Within r2SCAN, rock-salt MgSe (space group Fm-3m) is found to have a Se 4p PDOS per atom integrated over occupied states of 5.4 and an occupied Se 4p band center relative to the valence band maximum of -2.09 eV.